Computed values

According to TASK, an O vacancy near the interface of SiO2 on the polar faces of Al0.25Ga0.75N (1.4 Å into the amorphous SiO2 from interface 1, the metal face, (0001), of Al0.25Ga0.75N against SiO2, at a site bonded to 1 Ga + 2 Si) (remark: one site in one model; a metastable level in HSE06; includes a wider rearrangement of the stack; not converged with the cell's size; the same calculation in HSE06 missed its lab check) has an E_t − E_v (0/-1), Al0.25Ga0.75N of 3.19 eV.